Calculated properties

crystal, symmetry, system, functional, remark, result
Mn2Co4AlGe, P4/mmm, -, PET-OMat-S (machine-learned potential), -, lowest optical phonon frequency at Γ (imaginary shown as negative) 145.9 1/cm
K2AgAuSe2, P-6m2, -, DFT (r2SCAN), -, formation energy from the elements -0.80 eV per atom
InAl2GaP3Sb, Imm2, -, PBEsol+D3(BJ), doubtful: it includes the strain energy of another functional's geometry, formation energy from the elements -0.22 eV per atom
Ag2FeCuSb2O8, P-4, -, PET-OMat-S (machine-learned potential), doubtful: it relaxed to a cell whose proportions differ from the given one's by over 8%, shear modulus (VRH average) 11.00 GPa; VRH Young's modulus 30.41 GPa; C11 107.2 GPa; C12 69.82 GPa; C13 38.71 GPa; C33 28.81 GPa
CrPt2In, P4/mmm, -2.4% biaxial strain in the (001) plane, hybrid DFT (HSE06), "doubtful: the run may have ended in a false, metastable or unconverged electronic or spin state", net spin moment 0.02 μB per atom
C18H14O2Se2, P-1, -, HSE06+D3, -, calculated bandgap energy 1.38 eV
Li2AgSb, Amm2, -, PET-MAD-S 1.6 (machine-learned potential), -, lowest optical phonon frequency at Γ (imaginary shown as negative) -32.76 1/cm
InGa2Al2P5, C222, -, hybrid DFT (HSE06), -, energy relative to the ordered I-4m2 structure -4.170 meV/atom